Calculated properties

We ran HSE06 hybrid DFT on an aluminum–magnesium defect pair (Al_C–Mg_C) in diamond (carbon) (charge +1, spin 1, about C3v symmetry, nucleus: C with 4 C at 1.54 to 1.55 Å, 2.52 Å from the atom with the most spin, mean of 3 alike) and found that its ¹³C hyperfine A-tensor eigenvalue closest to zero is 1.63 MHz, its ¹³C hyperfine tensor eigenvalue with the second-largest absolute value is 3.28 MHz, its ¹³C hyperfine tensor eigenvalue with the largest absolute value is 3.64 MHz and its core-polarization correction to the ¹³C Fermi-contact hyperfine coupling is -0.83 MHz.
We ran HSE06 hybrid DFT on a gold atom occupying a silicon lattice site (Au_Si) in 3C-carborundum (F-43m) (3C polytype, charge +1, spin 1, about C1 symmetry, nucleus: C with 4 Si at 1.88 to 1.89 Å, 5.48 Å from the atom with the most spin, mean of 2 alike) (remark: the ground state is unsure) and found that its ¹³C hyperfine A-tensor eigenvalue closest to zero is 5.23 MHz, its ¹³C hyperfine tensor eigenvalue with the second-largest absolute value is 5.27 MHz, its ¹³C hyperfine tensor eigenvalue with the largest absolute value is 11.7 MHz and its core-polarization correction to the ¹³C Fermi-contact hyperfine coupling is -2.18 MHz.